First-principles data

When substitutional Pt adjacent to substitutional B (Pt_Si–B_Si) in c-Si (charge 0, spin 1/2, about C3v symmetry, nucleus: Si with 1 B at 2.07 Å and 3 Si at 2.38 to 2.40 Å, 2.07 Å from the atom with the most spin, mean of 3 alike) is calculated with HSE06, the Voronoi spin population of the atom is 0.013 electrons, the s-projected spin magnetization within the atom's PAW sphere is -0.002 electrons, the p contribution to the site's PAW-sphere spin magnetisation is -0.004 electrons and the d-orbital spin population in the atom's PAW sphere is 0.006 electrons.

We ran PBEsol on HSE06 geometries on a N-on-Si antisite (N_Si) in beta-Si3N4 (charge 0, spin 1/2, about C1 symmetry, nucleus: Si with 4 N at 1.71 to 1.77 Å, 2.63 Å from the atom with the most spin) and found that its Voronoi spin population of the atom is 0.015 electrons.

We ran r2SCAN on HSE06 geometries on a C substitutional on O adjacent to a C substitutional on O (C_O–C_O) in monoclinic HfO2 in P21/c (charge -1, spin 1/2, on the O site with 4 Hf at a mean 2.20 Å and the O site with 3 Hf at a mean 2.08 Å, about C1 symmetry, nucleus: Hf with 5 O at 2.03 to 2.46 Å and 2 C at 2.12 to 2.17 Å, 2.17 Å from the atom with the most spin) and found that its Voronoi spin population of the atom is 0.013 electrons.

We ran r2SCAN on HSE06 geometries on interstitial C in C in Fd-3m (charge +1, spin 1/2, about D2 symmetry, nucleus: C with 4 C at 1.41 to 1.58 Å, 1.41 Å from the atom with the most spin, mean of 4 alike) and found that its Voronoi spin population of the atom is 0.012 electrons.

When a native O interstitial adjacent to a Sn substitutional on Si (O_i–Sn_Si) in low quartz (SiO2) (charge +1, spin 1/2, about C1 symmetry, nucleus: Si with 4 O at 1.60 to 1.62 Å, 3.5 Å from the atom with the most spin) is calculated with PBEsol on HSE06 geometries, the Voronoi spin population of the atom is 0.000 electrons.

When Ti on Ga's site in wurtzite GaN in P63mc (charge 0, spin 1/2, about Cs symmetry, nucleus: Ti with 4 N at 1.99 to 2.04 Å, part of the defect and with the most spin) is calculated with DD-PBE0 on HSE06 geometries, the Voronoi spin population of the atom is 0.872 electrons.

When a Ti interstitial defect (Ti_i) in 4H-SiC (4H polytype, charge +1, spin 3/2, about C3v symmetry, nucleus: Si with 4 C at 1.86 to 1.97 Å and 1 Ti at 2.47 Å, 2.47 Å from the atom with the most spin, mean of 3 alike) is calculated with DD-PBE0 on HSE06 geometries, the Voronoi spin population of the atom is 0.075 electrons.